Computed values

zinc-blende indium phosphide, (110) surface plane, 8.3 Å thick; GGA-PBE (remark: doubtful: it includes the strain energy of another functional's geometry); surface energy per unit area 0.57 J m-2 [experimental value: surface energy = 0.86 J/m² (single crystal, (110) face, indentation bend fracture)]
Ga4AlAs5 [Cm, monoclinic], (010) surface plane, 8.0 Å thick; GGA-PBEsol (remark: doubtful: it includes the strain energy of another functional's geometry); surface energy per unit area 0.72 J m-2